DFT results

β-Si3N4(0001) with 6.0 NH2 and 6.0 NH per nm², surface N atom (bonded to 2 H and Si, and to Hf of the adsorbate; donating an H bond to N; level with the adsorbate-free surface's top heavy atom; one of 3 alike) beside the adsorbed product of the step N-H* + HfI4 → N-HfI3* + HI, coverage 0.67 per nm² by r2SCAN on r2SCAN+rVV10 geometries (remark: the product may have lower forms) → net Bader charge of the nitrogen atom in the ground state -1.67 e, q_Bader(N) with the core hole (hole charge included) -1.49 e, spread of the N 1s initial-state shifts across like atoms (highest minus lowest) 0.21 eV